Crystal, Space group, Case, Functional, Remark, Result
ordered W0.5Mo0.5Pt, "P4/mmm, tetragonal", "neutral molybdenum vacancy (V_Mo), 32-atom host supercell", r2SCAN+SOC, "doubtful: the average over energy may be far from the value at the Fermi level itself, and can even change the other way", density of states within about 0.4 eV of the Fermi level 0.694 states/eV per atom
Hf5Ga2Sb, "Fmmm, orthorhombic", "neutral gallium vacancy (V_Ga), 32-atom host supercell", DFT-r2SCAN, -, density of states within about 0.4 eV of the Fermi level 0.895 states/eV per atom
HfTa2Nb3N6, P-6m2, "S substituting for N (next to 6 Nb), 1 in 24", DFT-PBEsol, -, density of states within about 0.4 eV of the Fermi level 0.243 states/eV per atom
BaSr3Pd, "Pm-3m, cubic", -, DFT-r2SCAN, -, density of states within about 0.4 eV of the Fermi level 0.816 states/eV per atom
Mg3In, "P63/mmc, hexagonal", -, vdW-DF2, -, density of states within about 0.4 eV of the Fermi level 0.431 states/eV per atom
Mn2FePtNi4Pd4, "P1, triclinic", -, DFT-HSE06, -, density of states within about 0.4 eV of the Fermi level 0.283 states/eV per atom; spin polarisation near the Fermi level -16.21 %; largest spin moment on one atom 4.288 μB
NbV4In, "F-43m, cubic", "neutral niobium vacancy (Vac_Nb), 24-atom host supercell", HISS, -, density of states within about 0.4 eV of the Fermi level 0.680 states/eV per atom
Ta3WCu4Al4, "Cm, monoclinic", -, DFT-PBEsol, -, density of states within about 0.4 eV of the Fermi level 0.425 states/eV per atom; shear modulus (Hill average) 114.7 GPa; Young's modulus (Hill average) 286.7 GPa; Poisson's ratio (Hill average) 0.250
Hf3Ta2S5Se5, "P3m1, trigonal", "neutral tantalum vacancy (V_Ta) (site 1 of 2), 45-atom host supercell", DFT-r2SCAN, -, density of states within about 0.4 eV of the Fermi level 0.221 states/eV per atom
Mg2Rh5ZnB2, P4/mbm, "Cd substituting for Mg, 1 in 8", DFT-HSE06, -, density of states within about 0.4 eV of the Fermi level 0.252 states/eV per atom
Ag7Al3, P-1, -, r2SCAN+SOC, -, density of states within about 0.4 eV of the Fermi level 0.252 states/eV per atom
1T-niobium(IV) sulfide, -, "carbon at the sulfur position (C_S), 5.56% C substitution", vdW-DF3-opt2, -, density of states within about 0.4 eV of the Fermi level 0.498 states/eV per atom
LaIrGe, P63/mmc, -, DFT-PBEsol, -, density of states within about 0.4 eV of the Fermi level 0.799 states/eV per atom
MgLaYAg, "P4mm, tetragonal", "lead at the magnesium position (Pb_Mg), substituted fraction x = 1/8", DFT-r2SCAN, -, density of states within about 0.4 eV of the Fermi level 0.937 states/eV per atom
In6N3PAs2, P31m, -, DFT (LDA), -, density of states within about 0.4 eV of the Fermi level 0.152 states/eV per atom
Mo7Ag, "P4/mmm, tetragonal", "neutral silver vacancy (V_Ag), 32-atom host supercell", DFT-PBEsol, -, density of states within about 0.4 eV of the Fermi level 0.864 states/eV per atom